According to r2SCAN, the (111) surface plane of Be₃MoN₄ (P-43m, no. 215) has a surface energy per unit area of 1.6 J/m^2.